Calculated properties

When orthorhombic Sr2C2O6 (Cmmm) is calculated with DD-RSH-CAM with spin-orbit coupling, the calculated excess of the least direct gap over the band gap by DD-RSH-CAM is 0.27 eV.
When tetragonal MgSe (P4222) is calculated with DD-RSH-CAM with spin-orbit coupling, the calculated excess of the least direct gap over the band gap by DD-RSH-CAM is 0.01 eV.
When YAl(BO3)2 (R-3) is calculated with DD-RSH-CAM with spin-orbit coupling, the calculated excess of the least direct gap over the band gap by DD-RSH-CAM is 0.13 eV.
We ran DD-RSH-CAM on orthorhombic Tm2BaO4 (Pnma) (remark: 4f levels left out) and found that its calculated excess of the least direct gap over the band gap by DD-RSH-CAM is 0.00 eV.